Q: What does TM give for orthorhombic Rh2GaAs (Pmc21)?
A: The density of states within about 0.2 eV of the Fermi energy is 0.480 states/eV per atom.